{"compound": "Tl2CuScBr6", "space_group": "Fm-3m", "method": "r²SCAN+rVV10", "computed energy band gap [eV]": 1.9}